PbCd3Se2Te2 in Amm2 by PBEsol => effective mass of electrons 0.26 m₀
Mg3CdO4 in Imm2 by AM05 => effective mass of electrons 0.30 m₀
tetragonal Li<sub>2</sub>MgCdSb<sub>2</sub> in P-4m2 by r2SCAN (remark: doubtful) => effective mass of electrons 0.19 m₀
Sr4AlGa3O10 in Fmm2 by r²SCAN+rVV10 => effective mass of electrons 0.29 m₀